First-principles data

We ran DFT-HSE06 on a single O₂ molecule in an interstitial position in amorphous InGaZnO₄ cooled from the melt at 270 K/ps (averaged over sites bordering voids) (remark: a learned potential made the glass; not checked against measurements, and a related check on crystals missed) and found that its transition level below conduction band (0/-2) is 0.57 eV, its transition level below conduction band (0/-1) is 0.76 eV and its transition level below conduction band (-1/-2) is 0.36 eV.
We ran HSE06 (relaxed in HSE06) on F occupying the oxygen site in amorphous 3:1:2 In-Ga-Zn oxide (3-fold O site, pre-defect bonds to In of 2.09/2.10/2.15 Å) (remark: a learned potential made the glass; not checked against measurements; one site in one model; in a larger cell the conduction band may take its electrons; includes a lasting rearrangement of the glass) and found that its transition level below conduction band (+1/-1) is -0.57 eV.